Computed values

## bare (10-10) face of hexagonal wurtzite ZnO, ligand transfer O* + BF3 → O-BF2* + F*, which hands F to a top Zn atom (originally bonded to 3 O), 1.34 nm² cell
r2SCAN+rVV10 results
ΔZPE of adsorption before reaction: 0.03 eV
ZPVE correction to ΔE_rxn (product relative to separated reactants): 0.02 eV

## bare W(110), MoF6 adsorbed on a full inhibitor layer of pyridine (bound by pyridine → C5H4N* + ½ H2; 4.7 per nm²), less one molecule per cell,, 1.48 nm² cell
r2SCAN+rVV10 results
remark: not checked against measurements; it binds more strongly between the inhibitors; the adsorbed precursor is ionized, so this holds only at about one per cell
energy of molecular adsorption, with negative values meaning bound: -2.35 eV

## gas-phase reaction SiCl3(OMe) → SiHCl3 + HCHO
CCSD(T)//PBE0-D3(BJ) results
remark: not checked against measurements
reaction enthalpy ΔH_r at T = 298 K: 197.0 kJ mol⁻¹

## ordered InAs0.25P0.75 (P-43m), tantalum interstitial defect (Ta_i), an ordered alloy
r2SCAN+rVV10 results
remark: this charge state isn't settled
Bader charge of the Ta atom in charge state +1: 1.08 e